{"compound": "Hf5Ir", "space_group": "C2/m", "method": "DFT (LDA)", "electronic density of states near the Fermi level (within about 0.2 eV) [states/eV per atom]": 1.052}
{"compound": "Sc3VRu4", "space_group": "R-3m, No. 166", "system": "(0001) plane strained biaxially by -0.75%", "method": "WC", "electronic density of states near the Fermi level (within about 0.2 eV) [states/eV per atom]": 0.581}